Formula; Case; Theory; Remark; Gibbs energy barrier at 25 °C (largest rise from the reactants or any minimum reached first) [kJ/mol]
wet-etch step in which H3PO4 in water breaks the Ti-O bond of the TiO2 cluster model Ti(OH)3-OTi(OH)3; alternative path (not the lowest found) with the incoming ligand adding to the metal first, 2 extra explicit waters, 1 M etchant; ωB97M-V/C-PCM//B3LYP-D4; "this method missed its lab check; the metal has fewer neighbors than in many solids, so may react far more easily than its film; the metal may hold too few waters; ωB97M-V's barriers on metals are below measured ones; forms with a further bridge, which can be much lower, were left out"; 70.1